Simulation summary

formula & symmetry & case & method & remark & result & experimental value \\
\hline
hexagonal NiTe & - & - & r2SCAN+rVV10 & - & D_calc 8.59 g/cm³; energy relative to the most stable decomposition products 35 meV/atom; E_coh 3.88 eV/atom; density of states at the Fermi energy 0.65 per eV per atom & density = 8.37 g/cm³ (NiAs type, powder, X-ray density), cohesive energy = 3.42 eV per atom (heats of formation) \\
trigonal Ni2Be2P & P3m1 & (11-20) slab, nonmagnetic calculation & DFT (r2SCAN) & - & vacuum work function 4.91 eV & - \\
monoclinic MnV2O6 & C2/m & temperature: 300 & r2SCAN+U & without scattering by spins & maximum directional κ_L at 300 K from the r2SCAN+U phonon Boltzmann transport equation 4.63 W m⁻¹ K⁻¹; directionally averaged isotopically pure lattice thermal conductivity κ_lat at 300 K from the Boltzmann transport equation with r²SCAN+U 3.15 W m⁻¹ K⁻¹; BTE-calculated LTC along the a axis at 300 K using r2SCAN+U 2.29 W m⁻¹ K⁻¹; lattice contribution to the thermal conductivity along b at 300 K (Peierls–Boltzmann equation, r2SCAN with a Hubbard U correction) 4.63 W m⁻¹ K⁻¹; phonon thermal conductivity in the c direction at 300 K from the BTE with r2SCAN+U force constants 2.83 W m⁻¹ K⁻¹ & - \\
AgTe3 & R-3m & (02-21) surface & DFT (r2SCAN) & - & specific surface energy 0.12 J m⁻² & - \\
tetragonal CuNOF4 & I4cm & - & hybrid DFT (HSE06) & - & calculated E_g^dir 4.11 eV & - \\
Li2PdAu & P4/mmm & - & DFT (r2SCAN) & - & r2SCAN resistivity of a square wire of width 8 nm at 300 K 15.9 micro-ohm cm & - \\
monoclinic In3AsSe3 & Cm & - & a fit to the RPA's screening (on r2SCAN's bands) & - & screening wavenumber 1.15 Å⁻¹ & - \\
GdFeNi2 & P63/mmc & - & DFT (r2SCAN) & - & E_f -0.24 eV/atom & - \\
tetragonal SrCa2LaIr & P4/mmm & - & DFT (r2SCAN) & - & volume 37.0 Å^3/atom & - \\
tetragonal LiAg2SbS4 & I-42m & - & hybrid DFT (HSE06) & - & calculated E_g^dir 1.60 eV & - \\
rhombohedral Cd6InSb4I3 & R3 & (10-11) slab & DFT (r2SCAN) & - & specific surface energy 0.28 J m⁻² & - \\
Ba3AgBi4O12 & Im-3m & - & DFT (r2SCAN) & - & E_f -1.63 eV/atom & - \\